formula	system	functional	remark	specific resistance added to the clean boundary's [fΩ m²]	specific resistance [fΩ m²]	mean electron reflection probability [%]	Landauer conductance per area [×10¹⁵ S/m²]
Cu at the (20-21)[1-210] symmetric tilt grain boundary in hcp Ru	Ru-site substitution, solute areal density 4.18 nm⁻²	LAK + Landauer transport	the same calculation in r2SCAN missed its lab check on pure metals' clean boundaries; may not be converged	0.2	0.667	50.0	0.7507
Si segregated to the Σ3 (111)[1-10] symmetric tilt GB in body-centred cubic Mo	Mo-site substitution, solute areal density 5.82 nm⁻²	PBEsol + Landauer transport	the same calculation in r2SCAN missed its lab check on pure metals' clean boundaries	0.617	1.39	63.4	0.4573
ruthenium on the Al sublattice at the Σ3 (112)[1-10] symmetric tilt grain boundary in NiAl with the CsCl structure	solute coverage of 4.98 nm⁻²	LAK + Landauer transport	the same calculation in r2SCAN missed its lab check on pure metals' clean boundaries; a lower, rearranged form isn't counted; the solute changed the boundary's structure; may not be converged	0.734	1.04	52.1	0.5011
Mo_Sc substitution at the Σ5 (210)[001] STGB in Cu3Au-type Al3Sc	solute coverage of 2.68 nm⁻²	r2SCAN + Landauer transport	this method missed its lab check on pure metals' clean boundaries; may not be converged	0.68	2.22	56.1	0.2527
Cl at the Σ5 (310)[001] symmetric tilt grain boundary in fcc Cu	substituting for Cu, 1.24 solute atoms per nm²	PBEsol + Landauer transport	the same calculation in r2SCAN missed its lab check on pure metals' clean boundaries	0.161	0.313	26.4	0.8443
B at the Σ9 (221)[1-10] symmetric tilt grain boundary in fcc Rh	interstitial, 2.31 solute atoms per nm²	LAK + Landauer transport	the same calculation in r2SCAN missed its lab check on pure metals' clean boundaries; may not be converged	0.033	0.430	49.4	1.150
titanium at the Σ5 [001](210) symmetrical tilt grain boundary in fcc iridium	Ir-site substitution, solute areal density 3.03 nm⁻²	PBEsol + Landauer transport	the same calculation in r2SCAN missed its lab check on pure metals' clean boundaries; may not be converged	0.218	0.666	57.9	0.8688
Ta substituting for Ru at the Σ5 (310)[001] symmetric tilt grain boundary in CsCl-type RuAl	1.18 solute atoms per nm²	LAK + Landauer transport	the same calculation in r2SCAN missed its lab check on pure metals' clean boundaries; may not be converged	0.1	2.67	77.6	0.2909